ZrHfO4 (I-4m2), (100) surface, 4.0 Å film; DFT-PBEsol; ionisation energy 7.39 eV
Al2 In1 N3 (P3m1), (11$\bar{2}$0) slab, film thickness 9.8 Å; DFT-PBE; ionisation energy 5.21 eV